Compound	System	Method	Log10 of the backward rate constant in s⁻¹ (300 °C, per site at unit coverages)	Log10 of the reaction probability per collision from the gas (300 °C)
the reaction Rh(acac)(cod)* → Rh(CH3C(O)CHC(CH2)O)(cod)* + H* on Rh(111)	acac: acetylacetonate, cod: 1,5-cyclooctadiene	harmonic transition-state theory on RPBE//rev-vdW-DF2	6.8	-15.3